First-principles data

| formula | case | functional | surface energy σ [J m⁻²] | observed |
|---|---|---|---|---|
| zinc-blende indium(III) phosphide | (110) face, film thickness 4.2 Å | DFT-PBE | 0.47 | surface energy = 0.86 J/m² (single crystal, (110) face, indentation bend fracture) |